Q: What does r2SCAN give for Cl solute at the Rh Σ5(210)[001] STGB (fcc) (solute in place of Rh, solute density per area 1.24 nm⁻²)?
A: The shortest Cl-Rh contact is 2.26 Å, the QTAIM (Bader) atomic charge of the Cl solute is -0.41 e and the additional expansion perpendicular to the boundary plane vs. the clean boundary is 0.01 Å.